Q: What does r²SCAN give for the Ti-V-Ni compound Ti₄VNi₃ (space group P4/mmm, no. 123)?
A: The electron occupation of the 3d subshell per titanium atom is 2.9, the occupied Ti 3d band center relative to the Fermi level is -2.07 eV, the electron occupation of the 3d subshell per vanadium atom is 3.9, the occupied V 3d band center relative to the Fermi level is -1.62 eV, the electron occupation of the 3d subshell per nickel atom is 8.8 and the occupied Ni 3d band center relative to the Fermi level is -2.64 eV.

Task: estimate the r²SCAN result for Y4IrGe3 (space group Pmm2).
Answer: electron occupation of the 4p subshell per germanium atom 3.0 and occupied Ge 4p band center relative to the Fermi level -2.80 eV

Q: What does r²SCAN give for the La-Zr-Pd compound La₃ZrPd₁₂ (space group P4/mmm, no. 123)?
A: The electron occupation of the 5d subshell per lanthanum atom is 2.2, the occupied La 5d band center relative to the Fermi level is -3.04 eV, the electron occupation of the 4f subshell per lanthanum atom is 0.3, the occupied La 4f band center relative to the Fermi level is -2.57 eV, the electron occupation of the 4d subshell per zirconium atom is 2.7 and the occupied Zr 4d band center relative to the Fermi level is -3.25 eV.

Task: estimate the r²SCAN result for the Ce-Re-Al compound Ce₂ReAl₃ (space group P6₃/mmc, no. 194).
Answer: electron occupation of the 5d subshell per cerium atom 2.4, occupied Ce 5d band center relative to the Fermi level -2.25 eV, electron occupation of the 4f subshell per cerium atom 1.1, occupied Ce 4f band center relative to the Fermi level -0.53 eV, electron occupation of the 5d subshell per rhenium atom 6.1 and occupied Re 5d band center relative to the Fermi level -1.75 eV